- gaseous Ru(CO)(NH3), name: ammine(carbonyl)ruthenium: ωB97M-V//ωB97X-D3(BJ) (remark: the singlet is spin-contaminated, so the true gap is probably about twice this) singlet–triplet electronic energy gap (E_S − E_T) 0.30 eV
- gas-phase dissociative electron attachment e⁻ + Ni(dmap)2 → Ni(dmap)⁻ + dmap, dmap: 1-dimethylamino-2-propoxo: PBE0-D3(BJ)//ωB97X-D3(BJ) (remark: not checked against measurements; the double hybrid and the other functionals disagree; a ground state's spin is unsure) 0 K thermochemical limit for the reaction 3.86 eV
- removal of one neutral oxygen atom from gaseous ClO2⁻ to leave ClO⁻: ωB97M-V//ωB97X-D3(BJ) (remark: not checked against measurements) dissociation energy at 0 K 2.35 eV
- the gas-phase dissociative electron attachment e⁻ + Sr(O2CH)2 → Sr(O2CH)⁻ + O2CH: ωB97M-V//ωB97X-D3(BJ) (remark: not checked against measurements) 0 K thermochemical limit for the reaction 4.91 eV
- monoclinic HfO2 (P21/c), point defect Mo_Hf, charge 0, spin 1, about C1 symmetry, nucleus: Hf with 7 O at 2.04 to 2.24 Å, 3.41 Å from the atom with the most spin: r2SCAN on HSE06 geometries (remark: hardly checked against measurements for such a metal; the isotropic part lacks core polarization) isotropic hyperfine coupling constant of ¹⁷⁷Hf 5.29 MHz, b(¹⁷⁷Hf) in A∥ = a + 2b 0.24 MHz
- α-Al2O3 (R-3c), N on O's site next to interstitial H, charge -1, spin 1/2, about C1 symmetry, nucleus: N with 4 Al at 1.82 to 1.89 Å, part of the defect, 3.55 Å from the atom with the most spin: HSE06 (remark: this charge is never the stable one) ¹⁴N A-tensor eigenvalue of smallest magnitude 0.06 MHz, nitrogen-14 hyperfine interaction tensor eigenvalue with the middle absolute value -0.20 MHz, ¹⁴N hyperfine A-tensor eigenvalue with the largest absolute value -0.22 MHz, part of the ¹⁴N hyperfine constant a_iso due to core-electron spin polarization 0.03 MHz
- an O vacancy in amorphous In-Ga-Zn oxide (In:Ga:Zn = 3:2:1), 174-atom sample no. 2, Fermi level at the conduction band minimum, against ½O2: r2SCAN (remark: a learned potential made the glass; not checked against measurements; corrected for the glass's own relaxation) lowest defect formation energy over all sites, charge state +2 1.56 eV
- reaction chain-C6* → 2 CCC* on Al-terminated θ-CuAl2(001), chain-C6: a chain of bare carbon atoms: harmonic transition-state theory on RPBE//rev-vdW-DF2 (remark: a much lower path may exist) lg(k_fwd/s⁻¹) at 200 °C -6.8, lg(k_fwd/s⁻¹) at 300 °C -3.5, lg(k_fwd/s⁻¹) at 400 °C -1.1